First-principles data

At the HSE06 hybrid DFT level, O_i near the a-HfO2/a-In2O3 interface (amorphous In2O3 layer, 6.9 Å away from interface 1, bonded to 2 oxygen when the charge is +2 and to 4 indium when it is -2) (remark: one site in one model; one charge is only metastable; the glass itself may hold the carrier; its depth differs with its charge; this method missed its lab check; includes rebonding) shows a vertical CTL (-1 → 0) referenced to the VBM of a-In2O3 of 0.10 eV, an ionic relaxation energy in charge state 0 after a vertical transition from charge state -1 of 2.50 eV and a ΔQ between the relaxed geometries of charge states 0 and -1 of 21.6 amu^½ Å.